Simulation summary

rutile magnesium fluoride in P42/mnm | r2SCAN+rVV10 (remark: the highest polar mode's) | TO(Γ) frequency: 471 cm⁻¹
YAG (YAG) in Ia-3d | DFT-LDA (remark: the highest polar mode's) | TO(Γ) frequency: 795 cm⁻¹
tiemannite (mercury selenide) | r2SCAN+D3 | TO(Γ) frequency: 121 cm⁻¹; vs observed: zone-centre TO phonon 130 cm⁻¹ (zinc blende, 298 K, resonance Raman scattering)
ZrS3 in P21/m | hybrid DFT (HSE06) (remark: the highest polar mode's) | TO(Γ) frequency: 556 cm⁻¹
KI in Fm-3m | PET-OMat, harmonic, on a structure that the potential relaxed and DFT didn't | TO(Γ) frequency: 87.2 cm⁻¹; vs observed: zone-centre TO phonon 101 cm⁻¹ (cubic)
zinc-blende boron arsenide | PET-MAD, harmonic, on a structure that the potential relaxed and DFT didn't | TO(Γ) frequency: 676 cm⁻¹; vs observed: zone-centre TO phonon 695 cm⁻¹ (zinc blende, Raman scattering)
Cu3N in Pm-3m | OFR2 (remark: the highest polar mode's) | TO(Γ) frequency: 664 cm⁻¹
anatase titanium dioxide in I41/amd | B3LYP (remark: the highest polar mode's) | TO(Γ) frequency: 411 cm⁻¹
bismuthinite (bismuth sulfide) in Pnma | RPBE (remark: it relaxed far from the starting structure; the highest polar mode's) | TO(Γ) frequency: 295 cm⁻¹
cadmium silicon phosphide chalcopyrite | HSEsol (remark: the highest polar mode's) | TO(Γ) frequency: 499 cm⁻¹
cubic strontium titanate | r2SCAN+D3 (remark: the highest polar mode's) | TO(Γ) frequency: 545 cm⁻¹
rutile manganese(II) fluoride | PBEsol+U, on the crystal relaxed again in that, with a U of 3.9 eV on Mn (remark: the highest polar mode's) | TO(Γ) frequency: 348 cm⁻¹
tetragonal potassium bifluoride | r2SCANh (remark: the highest polar mode's) | TO(Γ) frequency: 1357 cm⁻¹
K2SO4 in Pnma | DFT-LDA (remark: the highest polar mode's) | TO(Γ) frequency: 1169 cm⁻¹
B2 thallium chloride | vdW-DF2 | TO(Γ) frequency: 43.4 cm⁻¹; vs observed: zone-centre TO phonon 63.7 cm⁻¹ (single crystal, 298 K)
rock-salt niobium carbide in Fm-3m | SCAN | TO(Γ) frequency: 520 cm⁻¹; vs observed: zone-centre TO phonon 17 THz (zone-centre optical mode, TO and LO not distinguished)
zinc tungstate (ZnWO4) in P2/c | PBE0 (remark: the highest polar mode's) | TO(Γ) frequency: 888 cm⁻¹
chalcopyrite silver gallium sulfide in I-42d | r2SCAN+D4 (remark: the highest polar mode's) | TO(Γ) frequency: 367 cm⁻¹
rock-salt barium selenide in Fm-3m | LAK | TO(Γ) frequency: 106 cm⁻¹; vs observed: zone-centre TO phonon 100 cm⁻¹
3C-silicon carbide in F-43m | SCAN | TO(Γ) frequency: 798 cm⁻¹; vs observed: zone-centre TO phonon 796 cm⁻¹ (cubic)
rock-salt manganese(II) oxide | optB86b-vdW (remark: the mean of the levels into which its lower symmetry splits it) | TO(Γ) frequency: 165 cm⁻¹; vs observed: zone-centre TO phonon 268 cm⁻¹ (298 K, infrared absorption)
double perovskite barium magnesium tungstate in Fm-3m | HSE06+D3 (remark: the highest polar mode's) | TO(Γ) frequency: 619 cm⁻¹
zinc-blende gallium arsenide | r2SCAN+rVV10 | TO(Γ) frequency: 269 cm⁻¹; vs observed: zone-centre TO phonon 33.2 meV (zincblende)
NaCl-type strontium oxide | HSE06+D3 | TO(Γ) frequency: 230 cm⁻¹; vs observed: zone-centre TO phonon 227 cm⁻¹